| Crystal | Space group | Case | Functional | Remark | Result |
|---|---|---|---|---|---|
| GdFeC2(010) | No. 38 | film 13.5 angstroms in thickness | GGA-PBEsol | doubtful | average DOS within approximately ±0.2 eV of the Fermi level 0.541 states/eV per atom; spin polarisation in the vicinity of the Fermi level -10.21 %; highest spin moment of any atom 6.888 μ_B |
| A15 V3Au | Pm-3n | Mo substituting for Au, 1 in 8 | HSE06 hybrid DFT | - | average DOS within approximately ±0.4 eV of the Fermi level 0.751 states/eV per atom |
| ordered Sn0.5Si0.25Ge0.25N | No. 8 | - | evGW0@r²SCAN | - | computed electronic band gap 1.32 eV |
| Fe5Co3Pt8 | Pm | Ru substituting for Fe (site 3 of 5), 1 in 10 | GGA-PBEsol | - | average DOS within approximately ±0.4 eV of the Fermi level 0.937 states/eV per atom; spin polarisation in the vicinity of the Fermi level -35.48 %; total magnetization of the cell 42.6 μ_B; highest spin moment of any atom 3.016 μ_B |
| Ag8Zn2Ga | - | slab cut parallel to the (001) plane, ca. 12 Å thick, in the ordered crystal's own setting, outermost Ag sites occupied by Au | GGA-PBEsol | - | vacuum work function 4.58 eV |
| Mg4Rh2Ag3 | No. 164 | - | HSE06 hybrid DFT | doubtful: it includes the strain energy of another functional's geometry | formation energy -0.37 eV atom⁻¹ |
| Zn8Se4TeS3 | R3m | - | AM05 | doubtful: it includes the strain energy of another functional's geometry | formation energy -0.58 eV atom⁻¹ |
| Pt2Cu3Al2 | R3m | (11-20) surface, 4.1 Å film | BEEF-vdW | - | vacuum work function 4.87 eV |